Computed values

formula & space group & functional & magnetisation [T] & spin polarisation at Fermi level [%] \\
\hline
Ge1 In1 N2 V4 & P-6m2 & DFT-r2SCAN & 0.049 & 1 \\